DFT results

Compound & Symmetry & Case & Theory & Result \\
\hline
TiV2O4 & C2/m & temperature: 300, mass of: Ti, mass: 12.0 & Boltzmann equation in PET-OMat, on a structure that the potential relaxed and DFT didn't, with Ti's mass set to 12 & phonon ⟨Γ/ω⟩ at 300 K (MLIP, BTE, modified mass for one element) 2.92 %; off-diagonal share of the phonon thermal conductivity at 300 K (BTE, machine-learned force field, mass of one atomic species changed) 3.34 %; Γ_4ph/Γ_total of heat-carrying modes (300 K, MLIP-based BTE, modified mass for one element) 5.2 %; κ-weighted median phonon MFP at 300 K with mass substitution on one element (Boltzmann transport, ML force field) 26.4 nm \\
NbSbO5 & C2/c & temperature: 300, mass of: Nb, mass: 180.9 & Boltzmann equation in PET-MAD, on a structure that the potential relaxed and DFT didn't, with Nb's mass set to 180.9 & phonon ⟨Γ/ω⟩ at 300 K (MLIP, BTE, modified mass for one element) 11.6 % \\